Calculated properties

Crystal, Symmetry, System, Theory, Remark, Result
InAl₃P₄, R3m, "neutral missing P atom (V_{P}) (site 3 of 4), simulation box of 32 atoms", optB86b-vdW, "doubtful: the moment doesn't fit the electron count, so bands are partly filled on this k-mesh", total magnetic moment per cell 0.557 μ_B; maximum spin magnetic moment on a single atom 0.029 μ_B
Cs2AgAuCl6, I4/mmm, "(100) surface, 14.4 Å film", r2SCAN meta-GGA, -, γ_surf 0.17 J/m^2